DFT results

Calculations on CsCl-type YbPd(110) on cubic CdSe(110) with r2SCAN+rVV10 yield a shortest interatomic distance across the interface of 2.54 Å and an interface dipole barrier of -1.21 eV.

Calculations on a bcc Cr(110)/C-type Lu2O3(110) stack with r2SCAN+rVV10 with HSE06 band edges (remark: this method failed a lab check: a barrier's change between two metals on one substrate) yield a barrier height Φ_Bn of 1.61 eV and a barrier height Φ_Bp of 4.11 eV.

With HSE06 with r2SCAN's spin-orbit shift, we obtain for 1L-SnSb2Te4/1L-PtTeS (remark: unreliable, as it has next to no gap) a calculated band gap E_g of the bottom layer of 1.23 eV and a calculated band gap E_g of the top layer of 0.585 eV.

Calculations on orthorhombic antiperovskite Ca3AsN(100) on orthorhombic TlI(001) with r2SCAN+rVV10 yield a separation work of 0.918 J/m^2, a shortest interatomic distance across the interface of 2.39 Å and an interface dipole barrier of -1.25 eV.

With r2SCAN, we obtain for Y3Si5 on a GaSb(110) substrate an interfacial energy of -0.129 J/m^2.

Calculations on the GaN/InxGa1−xN (x = 0.25) heterojunction on GaN(10−10) with HSE06 + SOC (remark: this method failed a lab check: barrier for holes) yield a valence band offset (first layer relative to the second layer) of -0.204 eV.

With r2SCAN+rVV10 with HSE06 band edges, we obtain for Im-3m Nb(100) on Fm-3m BaTe(100) (remark: this method failed a lab check: a barrier's change between two metals on one substrate) a barrier height Φ_Bn of 0.139 eV and a barrier height Φ_Bp of 1.90 eV.

With r2SCAN, we obtain for CoSi2 on a Si(001) substrate, with interfacial B an interfacial energy of 1.34 J/m^2.

Calculations on 1L-SnSe2/1L-MoSi2N4 with HSE06 with r2SCAN's spin-orbit shift yield a calculated band gap E_g of the bottom layer of 2.40 eV and a calculated band gap E_g of the top layer of 1.45 eV.

Calculations on tetragonal Sn(110) on cubic Fe(100), fit 2 with r2SCAN+rVV10 yield a separation work of 2.23 J/m^2, a shortest interatomic distance across the interface of 2.61 Å and a work function difference (film minus the substrate) of 0.752 eV.

Calculations on P21/c PrCuS2(001) on P63/mmc GaSe(0001) with r2SCAN+rVV10 with HSE06 band edges (remark: 4f levels left out) yield a valence band offset (film relative to the substrate) of -0.140 eV and a conduction band offset (film relative to the substrate) of 0.123 eV.

Calculations on monoclinic Pb2O3(100) on tetragonal BaTiO3(110) with r2SCAN+rVV10 yield a separation work of 0.883 J/m^2, a shortest interatomic distance across the interface of 2.56 Å and an interface dipole barrier of 0.393 eV.